Simulation summary

When Rh2O3(II)-type In₂O₃ is calculated with r2SCAN+rVV10, averaged at 300 K, the ⟨mh*⟩ is 4.62 m_0.